First-principles data

| Crystal | Case | Theory | Remark | Result |
|---|---|---|---|---|
| aqueous equilibrium [AsO2(OH)2]⁻ + C6H6O2 ⇌ [As(C6H4O2)(OH)4]⁻ | ligand, in any protonation state: catecholate | ωB97M-V/SMD//B3LYP-D4 with no outer waters | not checked against measurements, and ωB97M-V/SMD's mean absolute error on binding constants is 8.1 log units | log10 of the equilibrium constant at 25 °C -0.1; standard Gibbs energy of reaction at 25 °C 0.4 kJ/mol |
| reaction [TeO(OH)5]⁻ + H4SiO4 ⇌ [TeO(H3SiO4)(OH)4]⁻ + H2O in aqueous solution | ligand, in any protonation state: silicate | ωB97M-V/SMD//B3LYP-D4 with 12 explicit outer waters plus a DLPNO-CCSD(T) correction found without them | not checked against measurements, and ωB97M-V/SMD's mean absolute error on binding constants is 1.8 log units | log10 of the equilibrium constant at 25 °C -2.5 |